* Si dangling bond (backed by two O and one Si) with added S near the interface of SiO2 on Si(110), 1.4 Å into the amorphous SiO2 from interface 1: hybrid DFT (HSE06) (remark: one site in one model; the passivant also bonds to other atoms; this method missed its lab check) isotropic HFCC (29Si) of the atom with the largest spin population, charge state 0 -173.3 MHz